Computed values

| crystal | symmetry | functional | absolute total-energy difference between ferromagnetic order and the most favorable alternative spin ordering in the random-phase approximation [meV per magnetic atom] |
|---|---|---|---|
| hexagonal ferric fluoride | P63/m, No. 176 | derived from the RPA on the spins' coupling (on r²SCAN+U's orbitals) | 60 |
| monoclinic Mn3Fe9O16 | Cm, No. 8 | derived from the RPA on the spins' coupling (on r²SCAN+U's orbitals) | 146 |
| triclinic Ni7Fe22O40 | P-1, No. 2 | derived from the RPA on the spins' coupling (on r²SCAN+U's orbitals) | 185 |